Relaxed structures from a DFT study of Sb on Ga's site in GaP (F-43m)

They can include metastable forms, forms that only their symmetry keeps from distorting, and reference structures, such as a clean host or a free molecule. Many lattices were held, and may come from another functional. Learned potentials proposed many of the starting structures, and made any amorphous part.

A supercell with the defect (107 Ga, 108 P and 1 Sb atoms, charge +2), relaxed in r2SCAN:
216
Lattice="0 0 16.3558 0 16.3559 0 -16.3559 0 0" pbc="T T T"
Ga -10.881 0 0
Ga -5.475 0 0
Ga -8.178 2.73 0
Ga -2.778 2.778 0.048
Ga -5.461 5.461 0.005
Ga 0 5.475 0
Ga -13.625 8.178 0
Ga -8.178 8.178 0.001
Ga -2.73 8.178 0
Ga -10.895 10.896 0.005
Ga 0 10.881 0
Ga -8.178 13.625 0
Ga -13.578 13.578 0.052
P -14.916 1.436 1.44
P -9.535 1.365 1.365
P -4.11 1.366 1.365
P -12.259 4.097 1.372
P -6.818 4.092 1.363
P -1.366 4.11 1.365
P -14.991 6.82 1.365
P -9.54 6.816 1.364
P -4.092 6.819 1.363
P -12.263 9.537 1.363
P -6.816 9.54 1.364
P -1.364 9.535 1.365
P -14.989 12.244 1.367
P -9.537 12.263 1.363
P -4.097 12.259 1.372
P -1.436 14.916 1.44
P -12.243 14.989 1.367
P -6.82 14.991 1.365
Ga -8.178 0 2.73
Ga -10.892 2.727 2.727
Ga -5.469 2.74 2.739
Ga -13.628 5.463 2.727
Ga -8.179 5.455 2.729
Ga -2.74 5.469 2.74
Ga -10.9 8.176 2.729
Ga -5.455 8.179 2.729
Ga 0 8.178 2.73
Ga -13.615 10.886 2.741
Ga -8.176 10.9 2.729
Ga -2.727 10.892 2.727
Ga -10.886 13.615 2.741
Ga -5.463 13.628 2.727
Ga -2.776 0.049 2.776
Ga -0.049 2.776 2.776
Ga -16.304 13.578 2.778
Ga -13.578 16.304 2.778
P -12.259 1.372 4.097
P -6.818 1.363 4.092
P -1.365 1.365 4.11
P -14.984 4.097 4.097
P -9.54 4.091 4.09
P -4.092 4.092 4.092
P -12.265 6.815 4.091
P -6.816 6.816 4.09
P -1.363 6.818 4.092
P -14.992 9.537 4.093
P -9.539 9.539 4.09
P -4.09 9.54 4.091
P -12.262 12.262 4.093
P -6.815 12.265 4.091
P -1.372 12.259 4.097
P -14.989 14.989 4.112
P -9.537 14.993 4.093
P -4.096 14.984 4.097
Ga -5.46 0.005 5.46
Ga 0 0 5.474
Ga -13.629 2.727 5.464
Ga -8.179 2.729 5.455
Ga -2.74 2.74 5.468
Ga -10.902 5.453 5.454
Ga -5.457 5.457 5.457
Ga -0.004 5.46 5.46
Ga -13.627 8.176 5.456
Ga -8.178 8.178 5.454
Ga -2.729 8.179 5.455
Ga -16.35 10.896 5.46
Ga -10.898 10.898 5.458
Ga -5.453 10.902 5.454
Ga -13.615 13.615 5.47
Ga -8.176 13.627 5.456
Ga -2.727 13.629 5.464
Ga -10.895 16.35 5.46
P -14.991 1.364 6.82
P -9.54 1.365 6.816
P -4.092 1.363 6.818
P -12.265 4.091 6.816
P -6.816 4.09 6.816
P -1.363 4.093 6.818
P -14.991 6.816 6.816
P -9.541 6.815 6.815
P -4.09 6.816 6.815
P -12.265 9.539 6.816
P -6.815 9.541 6.815
P -1.365 9.54 6.816
P -14.992 12.263 6.819
P -9.539 12.265 6.816
P -4.09 12.265 6.816
P -12.263 14.993 6.819
P -6.816 14.992 6.816
P -1.364 14.991 6.82
Ga -13.625 0 8.178
Ga -8.178 -0.001 8.178
Ga -2.73 0 8.178
Ga -10.901 2.729 8.177
Ga -5.456 2.729 8.178
Ga 0 2.731 8.178
Ga -13.627 5.455 8.177
Ga -8.178 5.454 8.178
Ga -2.729 5.456 8.178
Ga -10.902 8.178 8.178
Ga -5.454 8.178 8.178
Ga 0.001 8.178 8.178
Ga -13.627 10.9 8.18
Ga -8.178 10.902 8.178
Ga -2.729 10.901 8.177
Ga -10.9 13.627 8.18
Ga -5.455 13.627 8.177
Ga 0 13.626 8.178
P -12.264 1.363 9.538
P -6.817 1.365 9.539
P -1.365 1.365 9.535
P -14.993 4.093 9.537
P -9.54 4.09 9.54
P -4.092 4.092 9.539
P -12.266 6.816 9.54
P -6.816 6.816 9.54
P -1.365 6.817 9.539
P -14.991 9.54 9.54
P -9.541 9.541 9.541
P -4.09 9.54 9.54
P -12.265 12.265 9.541
P -6.816 12.266 9.54
P -1.363 12.264 9.538
P -14.991 14.991 9.536
P -9.54 14.991 9.54
P -4.092 14.993 9.537
Ga -10.896 0.004 10.896
Ga 0 0 10.881
Ga -13.616 2.74 10.887
Ga -8.177 2.729 10.9
Ga -2.728 2.728 10.891
Ga -16.351 5.461 10.895
Ga -10.899 5.457 10.899
Ga -5.454 5.454 10.901
Ga -13.627 8.179 10.901
Ga -8.178 8.178 10.902
Ga -2.729 8.177 10.9
Ga -10.902 10.902 10.903
Ga -5.457 10.899 10.899
Ga -0.004 10.896 10.896
Ga -13.628 13.628 10.893
Ga -8.179 13.627 10.9
Ga -2.74 13.616 10.887
Ga -5.461 16.351 10.895
P -14.991 1.366 12.245
P -1.366 14.991 12.245
P -9.538 1.363 12.263
P -4.099 1.374 12.257
P -12.264 4.092 12.263
P -6.817 4.092 12.264
P -1.373 4.099 12.257
P -14.993 6.819 12.263
P -9.54 6.816 12.266
P -4.092 6.817 12.264
P -12.265 9.54 12.265
P -6.816 9.54 12.265
P -1.363 9.538 12.263
P -14.984 12.259 12.259
P -9.54 12.265 12.265
P -4.092 12.264 12.263
P -12.259 14.984 12.259
P -6.818 14.993 12.263
Ga -13.579 0.049 13.579
Ga -8.178 0 13.625
Ga -10.887 2.74 13.616
Ga -5.465 2.728 13.628
Ga -16.307 2.779 13.577
Ga -13.616 5.469 13.616
Ga -8.177 5.456 13.627
Ga -2.728 5.465 13.628
Ga -10.901 8.179 13.627
Ga -5.456 8.177 13.627
Ga 0 8.178 13.625
Ga -13.629 10.892 13.629
Ga -8.179 10.901 13.627
Ga -2.74 10.887 13.616
Ga -10.892 13.629 13.629
Ga -5.469 13.616 13.616
Ga -0.049 13.58 13.579
Ga -2.779 16.307 13.577
P -1.443 1.443 14.913
P -14.915 14.916 14.92
P -12.245 1.365 14.991
P -6.821 1.365 14.991
P -14.991 4.11 14.99
P -9.538 4.092 14.993
P -4.098 4.099 14.982
P -12.264 6.818 14.993
P -6.817 6.817 14.991
P -1.365 6.821 14.991
P -14.991 9.536 14.991
P -9.54 9.54 14.991
P -4.092 9.538 14.993
P -1.365 12.245 14.99
P -12.259 12.259 14.984
P -6.818 12.264 14.993
P -9.535 14.991 14.991
P -4.11 14.991 14.99
Ga -13.579 2.776 16.307
Ga -2.776 13.579 16.307
Sb -0.002 0.003 16.353
Ga -10.896 5.46 16.351
Ga -5.46 10.896 16.351
